Computed values

r²SCAN gives the (010) facet of orthorhombic HfWO<sub>4</sub> [Pmn2<sub>1</sub>] (thickness t = 9.8 Å) a work function of 5.07 eV.

LDA predicts that a sheet of FeCl2 [R-3m] (4 layers) has a work function of 5.35 eV.

WC gives the (101) facet of tetragonal indium monotelluride [I4/mcm] (thickness t = 10.8 Å) a work function of 4.12 eV.

PBEsol predicts that the (100) surface of TiNbO4 [Imm2] (5.9 Å film) has a work function of 3.77 eV.

LDA predicts that the (110) facet of cubic tantalum monocarbide (thickness t = 6.3 Å) has a work function of 4.22 eV. When TaC (Fm-3m) is measured, the work function is 3.7 eV (approximate, in vacuum).

PBE gives a (110) film of HfRu (about 11 Å thick, with Li for the outermost Hf) a work function of 3.91 eV.

RPBE predicts that the (001) surface of orthorhombic PtSi [Pnma] (11.9 Å film) has a work function of 4.55 eV. Experimentally, PtSi (Pnma) has a work function of 5.4 eV (approximate mid-value of reported values).

rev-vdW-DF2 predicts that the (11-20) surface of SiC [R-3m] (7.7 Å film) has a work function of 5.11 eV. In experiments on SiC (phase not stated), the work function is 3.5 eV (effective Richardson value, thermionic emission).

HSE06 gives a (010)-oriented film of Y<sub>3</sub>Sc<sub>2</sub>InN<sub>6</sub> (~7 Å thick ({110} of the parent tetragonal lattice), outermost Y replaced by Ga) (remark: doubtful: the step to a band edge, which was taken from another method's bands, may not hold here) a work function of 5.29 eV.

r²SCAN predicts that the (001) surface of HfZr2CN2 [Immm] (9.8 Å film) has a work function of 2.28 eV.

MS2 predicts that a (111)-oriented film of copper (ca. 8 Å thick, outermost copper exchanged for palladium) (remark: doubtful) has a work function of 5.11 eV.

PBE predicts that the (001) surface of NiAl2 [Immm] (4.0 Å film) has a work function of 4.14 eV.

PBEsol gives the (11-20) facet of AlB2-type ThAl<sub>2</sub> (thickness t = 8.8 Å) a work function of 4.13 eV.

PBE predicts that the (001) facet of MoSi2-type Au<sub>2</sub>Al [I4/mmm] (thickness t = 17.5 Å) has a work function of 4.84 eV.

rev-vdW-DF2 predicts that the (010) surface of SnSi3CGe3 [Cm] (9.5 Å film) has a work function of 4.39 eV.

LDA gives a (11-20)-oriented film of bismuth (around 12 Å in thickness) a work function of 4.52 eV.

LDA predicts that a (111)-oriented film of HfIr<sub>3</sub> (ca. 9 Å thick, outermost hafnium exchanged for tantalum) has a work function of 5.43 eV.

r²SCAN predicts that the (110) facet of cubic V<sub>2</sub>MoRu [Fm-3m] (thickness t = 4.2 Å) has a work function of 4.53 eV.

PBEsol predicts that the (100) facet of tetragonal RbMoRuAs<sub>2</sub> [I-4m2] (thickness t = 5.8 Å) has a work function of 3.70 eV.

vdW-DF2 gives the (001) facet of rutile vanadium dioxide [P4<sub>2</sub>/mnm] (thickness t = 4.3 Å) a work function of 5.25 eV. In the lab, VO2 (P21/c) shows a work function of 4.81 eV.

PBEsol gives the (11-20) facet of trigonal ordered W<sub>0.5</sub>Mo<sub>0.5</sub>N [P3m1] (thickness t = 7.3 Å) a work function of 4.25 eV.

PBEsol gives a nanosheet of orthorhombic NiNb<sub>2</sub>S<sub>5</sub> [Cmcm] (1-layer-thick film) a work function of 5.53 eV.

PBEsol gives the (110) surface of Li2PtSb [F-43m] (9.0 Å film) a work function of 4.06 eV.

rVV10 predicts that a neutral vacant Mo site (VMo) (next to 2 Mo, 1 Se and 5 Te) in a sheet of ordered W<sub>0.25</sub>Mo<sub>0.75</sub>Se<sub>0.5</sub>Te<sub>1.5</sub> (cell size N<sub>atoms</sub> = 24) (remark: doubtful) has a work function of 5.10 eV.

r²SCAN+SOC gives the (110) facet of α-tungsten disilicide (thickness t = 15.9 Å) a work function of 4.22 eV. As measured, WSi2 (I4/mmm) has a work function of 4.62 eV.

PBE gives the (010) facet of orthorhombic TaWGe<sub>2</sub>Si<sub>2</sub> [Amm2] (thickness t = 4.6 Å) a work function of 4.43 eV.

PBEsol gives a N-for-O substitution (NO) in a sheet of thallous oxide (dopant: N, 25%) a work function of 4.60 eV.

PBE predicts that the (110) surface of TiMo6 [C2/m] (8.6 Å film) has a work function of 4.25 eV.

r²SCAN gives the (11-20) facet of trigonal CaMn<sub>2</sub>P<sub>2</sub> [P-3m1] (thickness t = 7.5 Å) (remark: doubtful) a work function of 3.55 eV.

revPBE predicts that the (11-20) facet of rhombohedral PtCoOSe [R3m] (thickness t = 9.4 Å) has a work function of 4.60 eV.

PBEsol gives the (010) surface of ScMnNi2P2 [Pmc21] (13.7 Å film) a work function of 3.15 eV.

r²SCAN gives the (100) facet of monoclinic niobium diarsenide [C2/m] (thickness t = 16.4 Å) a work function of 4.74 eV.